Simulation summary

| Compound | Symmetry | System | Method | Remark | Result |
|---|---|---|---|---|---|
| SnWSeTe3 | P3m1 | - | r²SCAN | - | density of states within about 0.2 eV of the Fermi energy 0.374 states/eV per atom |
| TaMoS₂Se₂ | No. 156 | at p = 1.5 GPa | PBE+D3(BJ) | - | density of states within about 0.2 eV of the Fermi energy 0.438 states/eV per atom |
| IrCo₂Al | No. 71 | -1.5% uniaxial strain parallel to [100] | GGA-PBEsol | doubtful: the average over energy may be far from the value at the Fermi level itself, and can even change the other way | density of states within about 0.2 eV of the Fermi energy 1.034 states/eV per atom |
| Ta₄Mo₂RuCo | No. 166 | - | GGA-PBE | - | density of states within about 0.2 eV of the Fermi energy 0.478 states/eV per atom; spin polarisation near the Fermi level 45.21 %; largest on-site spin moment 1.092 μB |
| B2 CoGa | - | biaxially strained by +2% in the (110) plane | WC | - | density of states within about 0.2 eV of the Fermi energy 0.649 states/eV per atom; Fermi-surface average of v_F 2.642 10⁵ m/s |
| Co₃Pd₂Ge₂Si₃ | No. 65 | - | r²SCAN | - | density of states within about 0.2 eV of the Fermi energy 0.497 states/eV per atom |
| Ba2MnFeO6 | P4/mmm | -2.4% uniaxial strain along [100] | GGA-PBEsol | - | density of states within about 0.2 eV of the Fermi energy 0.354 states/eV per atom; spin polarisation near the Fermi level 57.73 %; total energy per atom referenced to zero strain 4.678 meV per atom; uniaxial stress (tension positive) -5.081 GPa |
| Ti4C3N | Pm-3m | - | r²SCAN | - | density of states within about 0.2 eV of the Fermi energy 0.203 states/eV per atom; Hill shear modulus 207.2 GPa; polycrystalline Young's modulus (Hill) 496.6 GPa; elastic tensor component C11 552.9 GPa; elastic tensor component C12 135.1 GPa; elastic tensor component C44 206.1 GPa |
| IrAgCuIn | No. 47 | biaxially strained by -2.25% in the (001) plane | LAK | - | density of states within about 0.2 eV of the Fermi energy 0.265 states/eV per atom; Fermi-surface average of v_F 7.173 10⁵ m/s |
| Sr2CoWS6 | Fm-3m | at 8 GPa | GGA-PBE | doubtful | density of states within about 0.2 eV of the Fermi energy 0.342 states/eV per atom; spin polarisation near the Fermi level 30.91 % |
| LaY | No. 187 | at p = 4 GPa | LDA | - | density of states within about 0.2 eV of the Fermi energy 1.435 states/eV per atom |
| Mn₃Fe₃Sn₂ | No. 187 | biaxially strained by -3% in the (0001) plane | r²SCAN | - | density of states within about 0.2 eV of the Fermi energy 0.716 states/eV per atom; spin polarisation near the Fermi level -41.94 %; largest on-site spin moment 2.803 μB |
| ZrMoN₂ | No. 187 | - | GGA-PBE | - | density of states within about 0.2 eV of the Fermi energy 0.254 states/eV per atom; Fermi-surface average of v_F 2.538 10⁵ m/s |
| cubic calcium ruthenium trioxide | - | cell parameters taken from SrRuO₃ | GGA-PBEsol | - | density of states within about 0.2 eV of the Fermi energy 0.457 states/eV per atom; spin polarisation near the Fermi level 0.61 %; largest on-site spin moment 1.014 μB |
| LuRu₃C | No. 221 | - | GGA-PBEsol | - | density of states within about 0.2 eV of the Fermi energy 0.724 states/eV per atom |
| AgInO₃ | No. 160 | cell parameters taken from CuInO₃ | GGA-PBE | - | density of states within about 0.2 eV of the Fermi energy 0.340 states/eV per atom |
| LaYRu4As4 | C2/m | on the lattice of LaYRu4P4 | MS2 | - | density of states within about 0.2 eV of the Fermi energy 0.402 states/eV per atom |
| TiW₄Ru₅ | No. 123 | biaxially strained by +1.6% in the (001) plane | GGA-PBEsol | - | density of states within about 0.2 eV of the Fermi energy 0.852 states/eV per atom; avg. in-plane stress (+ = tension) 6.616 GPa |
| W₄GeC₃ | No. 215 | - | GGA-PBEsol | - | density of states within about 0.2 eV of the Fermi energy 0.465 states/eV per atom |
| Ba₂HfRuO₆ | No. 123 | biaxially strained by -1.6% in the (001) plane | GGA-PBEsol | not the ground state | density of states within about 0.2 eV of the Fermi energy 0.375 states/eV per atom; spin polarisation near the Fermi level 15.27 %; largest on-site spin moment 0.727 μB |
| Mg₆As₃Bi | No. 166 | biaxially strained by -0.75% in the (0001) plane | GGA-PBE | - | density of states within about 0.2 eV of the Fermi energy 0.123 states/eV per atom |
| MgZn3Bi2S | P4/mmm | - | GGA-PBE | - | density of states within about 0.2 eV of the Fermi energy 0.401 states/eV per atom |
| FeSi-type PtAl | - | - | GGA-PBE | - | density of states within about 0.2 eV of the Fermi energy 0.184 states/eV per atom |
| B2 ZrRu | - | ε_biax = +2.4% in the (001) plane, all other strains zero | GGA-PBEsol | - | density of states within about 0.2 eV of the Fermi energy 0.331 states/eV per atom; Fermi-surface average of v_F 6.272 10⁵ m/s; total energy per atom referenced to zero strain 27.21 meV per atom; avg. in-plane stress (+ = tension) 10.29 GPa |
| AlBNAs | No. 160 | at p = 1 GPa | rev-vdW-DF2 | - | density of states within about 0.2 eV of the Fermi energy 0.147 states/eV per atom |
| Cu2OSe | P-4m2 | +1.6% biaxial strain in the (001) plane | r²SCAN | - | density of states within about 0.2 eV of the Fermi energy 0.439 states/eV per atom; Fermi-surface average of v_F 4.722 10⁵ m/s |
| TaNb₂P₃ | No. 139 | at p = 8 GPa | GGA-PBEsol | - | density of states within about 0.2 eV of the Fermi energy 0.705 states/eV per atom |
| WC-type MoN | P-6m2 | - | LDA | - | density of states within about 0.2 eV of the Fermi energy 0.517 states/eV per atom; Fermi-surface average of v_F 6.524 10⁵ m/s |
| ReSSe | P-3m1 | - | LDA (VWN) | - | density of states within about 0.2 eV of the Fermi energy 0.629 states/eV per atom |
| WGa₂B₂ | No. 44 | - | RPBE | doubtful | density of states within about 0.2 eV of the Fermi energy 0.073 states/eV per atom |
| D022 VPd3 | I4/mmm | -1.2% biaxial strain in the (001) plane | GGA-PBE | - | density of states within about 0.2 eV of the Fermi energy 0.814 states/eV per atom; Fermi-surface average of v_F 3.072 10⁵ m/s; spin polarisation near the Fermi level 24.55 %; largest on-site spin moment 0.430 μB |
| AgNiBiBr | No. 160 | at p = 4.5 GPa | RPBE | - | density of states within about 0.2 eV of the Fermi energy 0.573 states/eV per atom; Fermi-surface average of v_F 3.905 10⁵ m/s |